DFT results

ordered Hf0.5Zr0.5O2 [Pc], substitutional Co impurity at the Hf site (Co_Hf), polar orthorhombic phase, Hf and Zr in alternate (001) planes, charge 0, spin 5/2, about C1 symmetry, nucleus: O with 1 Co at 2.09 Å, 1 Hf at 2.10 Å and 2 Zr at 2.12 to 2.23 Å, 2.09 Å from the atom with the most spin; r²SCAN on HSE06 geometries (remark: a lower, rearranged state exists; in a test radical the isotropic part was over 25% off the all-electron value); ¹⁷O Fermi contact term -10.8 MHz; ¹⁷O anisotropic HFCC A_aniso (A∥ = A_iso + 2A_aniso) -4.21 MHz
MgO, substitutional N impurity at the O site adjacent to a substitutional N impurity at the O site (N_O–N_O), charge +3, spin 1/2, about C2v symmetry, nucleus: O with 6 Mg at 1.91 to 2.18 Å, 3.03 Å from the atom with the most spin, mean of 2 alike; PBEsol on HSE06 geometries; ¹⁷O Fermi contact term -1.67 MHz; ¹⁷O anisotropic HFCC A_aniso (A∥ = A_iso + 2A_aniso) -1.25 MHz; ¹⁷O quadrupole coupling constant -0.61 MHz; site spin magnetisation (Voronoi-cell integration) 0.007 electrons
monoclinic HfO2 [P21/c], N on O's site next to Sn on Hf's site, charge +2, spin 1/2, on the O site with 3 Hf at a mean 2.08 Å, about C1 symmetry, nucleus: O with 3 Hf at 2.05 to 2.15 Å, 2.6 Å from the atom with the most spin; r²SCAN on HSE06 geometries (remark: in a test radical the isotropic part was over 25% off the all-electron value); ¹⁷O Fermi contact term -8.53 MHz; ¹⁷O anisotropic HFCC A_aniso (A∥ = A_iso + 2A_aniso) -6.12 MHz
alpha-Al2O3, substitutional Mo impurity at the Al site (Mo_Al), charge 0, spin 3/2, about C3 symmetry, nucleus: O with 3 Al at 1.82 to 1.97 Å and 1 Mo at 2.03 Å, 2.03 Å from the atom with the most spin, mean of 3 alike; PBEsol on HSE06 geometries; ¹⁷O Fermi contact term 0.42 MHz; ¹⁷O anisotropic HFCC A_aniso (A∥ = A_iso + 2A_aniso) 2.23 MHz; ¹⁷O quadrupole coupling constant 2.06 MHz; site spin magnetisation (Voronoi-cell integration) 0.116 electrons